TaTe2 (P63/mmc) / LDA / net magnetic moment μ 0.00 μ_B/atom
AgAl₃As₂Te₂ (Cm, no. 8) / r²SCAN / net magnetic moment μ 0.00 μ_B/atom
Sb₃AsTe₃ (R3̄m, no. 166) / r²SCAN+rVV10 / net magnetic moment μ 0.00 μ_B/atom
Cr₂GaC MAX phase / PBEsol (remark: the magnetic order is undecided) / net magnetic moment μ 0.00 μ_B/atom
Er₂TeSe (R3m, no. 160) / r²SCAN+rVV10 (remark: 4f moments left out) / net magnetic moment μ 0.00 μ_B/atom
CdSiN₂ (Pna2₁, no. 33) / r²SCAN / net magnetic moment μ 0.00 μ_B/atom
Ta₆W₅Ru (Immm, no. 71) / r²SCAN / net magnetic moment μ 0.00 μ_B/atom
FeGa4 (Im-3m) / r²SCAN / net magnetic moment μ 0.37 μ_B/atom
BaAlGeF (P4/nmm) / r²SCAN+rVV10 / net magnetic moment μ 0.00 μ_B/atom
Nd₃Mg₃AgCd₂ (P6̄2m, no. 189) / r²SCAN (remark: 4f moments left out; the magnetic order is undecided) / net magnetic moment μ 0.18 μ_B/atom
TiNb4In (C2/m) / r²SCAN (remark: the magnetic order is undecided) / net magnetic moment μ 0.00 μ_B/atom
SnWO₄ (Pna2₁, no. 33) / r²SCAN / net magnetic moment μ 0.00 μ_B/atom
CaAuIn2 (Cmcm) / r²SCAN / net magnetic moment μ 0.00 μ_B/atom
stannite Cu₂ZnSiTe₄ (I4̄2m, no. 121) / HSE06 / net magnetic moment μ 0.00 μ_B/atom
MoSi (P213) / r²SCAN / net magnetic moment μ 0.00 μ_B/atom
Mn₈Co (I4/mmm, no. 139) / r²SCAN+rVV10 / net magnetic moment μ 0.00 μ_B/atom